DFT results

Sb2SeTe2 [R3m], 2D sheet, 2-layer-thick film | vdW-DF-C09 | cleavage energy 0.50 J/m^2
ZnAl2S4 (zinc aluminum sulfide) [R3m], 2D sheet, 1-layer | revPBE+D3(BJ) | cleavage energy 1.11 J/m^2
InGaSe2 [Cm], sheet, 2 layers | rVV10 | cleavage energy 0.45 J/m^2
3R-moly disulfide, 2D sheet, 3-layer-thick film | PBE+D3(BJ) | cleavage energy 0.55 J/m^2
In2GaSe3 [Cm], sheet, 1 layer | PET-OMat-S+D3(BJ) (machine-learned potential) | cleavage energy 0.30 J/m^2
Ga2In2SSe3 [Cm], 2D sheet, 1-layer | r2SCAN+D3(BJ) | cleavage energy 0.26 J/m^2
ZrLaBr2 [R3m], 2D sheet, 3-layer-thick film | PBE+D3(BJ) | cleavage energy 0.34 J/m^2
SnCuO2 [P4mm], 2D sheet, 2-layer-thick film | PBE+D3(BJ) (remark: doubtful) | cleavage energy 0.42 J/m^2
brucite (MgH2O2), 2D sheet, 5-layer-thick film | PBE+D3(BJ) | cleavage energy 0.62 J/m^2
Ge2SSe [P21/m], 2D sheet, 3-layer-thick film | rev-vdW-DF2 | cleavage energy 0.51 J/m^2
gamma-gallium monoselenide, 2D sheet, 3-layer-thick film | PET-OMat-S+D3(BJ) (machine-learned potential) | cleavage energy 0.32 J/m^2
AuBr (aurous bromide) [P42/ncm], 2D sheet, 1-layer | PBE+D3(BJ) | cleavage energy 0.30 J/m^2